Compound & Symmetry & Method & Bulk elastic modulus [GPa] \\
\hline
TaSi & Cmmm & PET-MAD-S 1.6 (machine-learned potential) & 169 \\